Q: What does r2SCAN meta-GGA give for the (010) surface of iron aluminum silicide (FeAl$_{3}$Si$_{2}$) [Pbcn] (without spin polarization)?
A: The workfunction is 4.32 eV.

Task: estimate the r2SCAN meta-GGA result for the (010) surface of BaNiIn$_{2}$ intermetallic [Cmcm] (without spin polarization).
Answer: workfunction 1.89 eV

Task: estimate the r2SCAN meta-GGA result for the (111) surface of HfZnAl$_{2}$ intermetallic [P4/mmm].
Answer: workfunction 4.53 eV

Task: estimate the r2SCAN meta-GGA result for the (151) surface of TaGa$_{2}$ intermetallic [Cmcm].
Answer: workfunction 4.27 eV

Task: estimate the r2SCAN meta-GGA result for the (103) surface of Y$_{4}$Ge$_{2}$N [I4/mmm].
Answer: workfunction 2.61 eV

Q: What does r2SCAN meta-GGA give for the (210) surface of IrCuB [Fdd2]?
A: The workfunction is 5.03 eV.

Task: estimate the r2SCAN meta-GGA result for the (013) surface of Li4MgHg3 [Immm].
Answer: workfunction 3.08 eV

Task: estimate the r²SCAN+rVV10 result for the (100) surface of indium tin sulfide (InSn$_{2}$S$_{4}$) [Cmmm].
Answer: workfunction 4.85 eV

Task: estimate the r2SCAN meta-GGA result for the (111) surface of titanium tungsten boride (TiWB$_{3}$) [Cmcm].
Answer: workfunction 4.49 eV

Task: estimate the r2SCAN meta-GGA result for the (131) surface of vanadium carbide (V$_{5}$C$_{2}$) [C2/m].
Answer: workfunction 3.78 eV

Task: estimate the r2SCAN meta-GGA result for the (10-12) surface of hexagonal MnPtGa.
Answer: workfunction 4.52 eV

Task: estimate the r²SCAN+rVV10 result for the (111) surface of hafnium aluminum silicide (Hf$_{4}$AlSi) [I422].
Answer: workfunction 3.97 eV

Q: What does r2SCAN meta-GGA give for the (10-1) surface of La$_{3}$As$_{2}$Te [C2/m]?
A: The workfunction is 2.93 eV.

Task: estimate the r2SCAN meta-GGA result for the (21-30) surface of kotulskite (PdTe).
Answer: workfunction 4.88 eV

Q: What does r2SCAN meta-GGA give for the (11-23) surface of vanadium nitride (V$_{3}$N$_{2}$) [R-3c]?
A: The workfunction is 4.29 eV.

Task: estimate the r2SCAN meta-GGA result for the (112) surface of TiIrSi [Pnma].
Answer: workfunction 4.61 eV

Task: estimate the r2SCAN meta-GGA result for the (10-13) surface of MnOs3 [P63/mmc].
Answer: workfunction 4.77 eV

Task: estimate the r2SCAN meta-GGA result for the (101) surface of BaCu2As4 [Fddd].
Answer: workfunction 4.23 eV

Q: What does r2SCAN meta-GGA give for the (121) surface of praseodymium copper silicide (Pr$_{3}$Cu$_{4}$Si$_{4}$) [Immm]?
A: The workfunction is 3.65 eV.

Q: What does r2SCAN meta-GGA give for the (11-20) surface of YCo$_{3}$Ni$_{2}$ intermetallic [P6/mmm]?
A: The workfunction is 3.88 eV.

Q: What does r2SCAN meta-GGA give for the (0001) surface of praseodymium nitride (Pr$_{4}$N$_{3}$) [R-3m]?
A: The workfunction is 3.55 eV.

Q: What does r²SCAN+rVV10 give for the (011) surface of orthorhombic NiGe [Pnma] (without spin polarization)?
A: The workfunction is 4.80 eV.

Q: What does r2SCAN meta-GGA give for the (001) surface of Ruddlesden-Popper Sr$_{2}$CoO$_{4}$?
A: The workfunction is 3.12 eV.

Q: What does r2SCAN meta-GGA give for the (021) surface of Sc$_{2}$TaOs$_{3}$ intermetallic [Cmmm]?
A: The workfunction is 3.63 eV.